| Crystal | Symmetry | Case | Functional | Mean outward shift of the defect site's first shell of neighbours [Å] | Largest shift of a host atom [Å] |
|---|---|---|---|---|---|
| ordered In0.5Ga0.5F3 | #163 | point defect In_Ga^{0}, simulation box of 48 atoms | r2SCAN | 0.171 | 0.180 |
| Ni5GaSe8 | #119 | point defect v_Se^{0} (next to 4 Ni), simulation box of 28 atoms | r2SCAN | 0.249 | 0.666 |
| Ga5Al2PAs6 | #119 | point defect v_Ga^{0} (site 1 of 3), simulation box of 28 atoms | PBEsol | -0.192 | 0.315 |
| Ga2AlB2As5 | #160 | point defect v_As^{0} (next to 3 Al and 1 Ga), simulation box of 30 atoms | r2SCAN | -0.435 | 0.921 |